Calculated properties

A Pb_Sb center in Y8Sb3PTe4 (R-3m) (site fraction 1/6) was studied in r2SCAN, where its cell parameter a equals 8.660 Å, its lattice parameter c equals 21.38 Å, its average bond length at the dopant site (6 nearest neighbors) equals 3.023 Å and its ΔV/V (per-atom volumes) equals 0.345 %.